Q: What does r²SCAN give for interstitial Zn in C (Fd-3m) (charge -1, 1 unpaired electron)?
A: The nearest-neighbor Zn–C distance is 1.76 Å, the k_stretch(Zn–C) for the nearest C is 27.3 eV/Å², the interatomic distance r_Zn–C (2nd nearest C) is 1.76 Å, the bond-stretching force constant between zinc and its 2nd closest carbon atom is 22.5 eV/Å², the separation between zinc and its 3rd closest neighbouring carbon atom is 1.79 Å and the Zn–C bond-stretching force constant k (3rd closest C atom) is 23.6 eV/Å².

Q: What does r²SCAN give for a zinc interstitial defect in zinc-blende carborundum (q = +2)?
A: The separation between the zinc atom and each of its 4 nearest carbon atoms is 1.95 Å, the Zn–C stretching force constant for the 4 nearest C neighbors is 11.0 eV/Å², the separation between the zinc atom and each of its 6 nearest silicon atoms is 2.35 Å and the Zn–Si stretching force constant for the 6 nearest Si neighbors is 7.6 eV/Å².